With r²SCAN, we obtain for Zr5S2 (space group C2/c) a field gradient Vzz (S) of 3.18 ×10²¹ V/m², a field gradient's asymmetry (S) of 0.33, a quadrupole coupling size (S) of 5.33 MHz and a highest NQR line (S) of 2.71 MHz.

With r²SCAN, we obtain for GeIn$_{3}$Sr$_{2}$ (space group Pmm2) a field gradient Vzz (Ge) of -5.54 ×10²¹ V/m², a field gradient's asymmetry (Ge) of 0.94, a quadrupole coupling size (Ge) of 26.3 MHz and a highest NQR line (Ge) of 4.05 MHz.

With r²SCAN, we obtain for pyrite-type nickel diselenide a field gradient Vzz (Ni) of -1.22 ×10²¹ V/m², a field gradient's asymmetry (Ni) of 0.34, a quadrupole coupling size (Ni) of 4.76 MHz, a highest NQR line (Ni) of 2.42 MHz, a field gradient Vzz (Se) of 41.4 ×10²¹ V/m² and a field gradient's asymmetry (Se) of 0.13.

Calculations on FrO$_{8}$Se$_{2}$Tl (space group R$\bar{3}$) with r²SCAN yield a field gradient Vzz (Fr) of 14.9 ×10²¹ V/m², a field gradient's asymmetry (Fr) of 0.00, a field gradient Vzz (Tl) of -3.52 ×10²¹ V/m², a field gradient's asymmetry (Tl) of 0.00, a field gradient Vzz (Se) of -5.53 ×10²¹ V/m² and a field gradient's asymmetry (Se) of 0.00.

Calculations on dolomite-type barium titanium borate (space group R$\bar{3}$) with r²SCAN yield a field gradient Vzz (O) of -5.78 ×10²¹ V/m², a field gradient's asymmetry (O) of 0.96, a quadrupole coupling size (O) of 3.58 MHz and a highest NQR line (O) of 0.953 MHz.

Calculations on AgHfS$_{5}$Sr$_{2}$ (space group Cmc2$_{1}$) with r²SCAN yield a field gradient Vzz (Ag) of -8.28 ×10²¹ V/m², a field gradient's asymmetry (Ag) of 0.31, a field gradient Vzz (Hf) of -10.1 ×10²¹ V/m², a field gradient's asymmetry (Hf) of 0.57, a quadrupole coupling size (Hf) of 819 MHz and a highest NQR line (Hf) of 170 MHz.

Calculations on MnNbTe$_{4}$ (space group P2/m) with r²SCAN+rVV10 yield a field gradient Vzz (Mn) of 2.63 ×10²¹ V/m², a field gradient's asymmetry (Mn) of 0.17, a quadrupole coupling size (Mn) of 21.0 MHz, a highest NQR line (Mn) of 6.25 MHz, a field gradient Vzz (Nb) of 6.08 ×10²¹ V/m² and a field gradient's asymmetry (Nb) of 0.40.

With r²SCAN, we obtain for Ca$_{4}$GaN$_{2}$Sn (space group Amm2) a field gradient Vzz (Ga) of 5.57 ×10²¹ V/m², a field gradient's asymmetry (Ga) of 0.30, a quadrupole coupling size (Ga) of 23.0 MHz, a highest NQR line (Ga) of 11.7 MHz, a field gradient Vzz (Sn) of 17.1 ×10²¹ V/m² and a field gradient's asymmetry (Sn) of 0.07.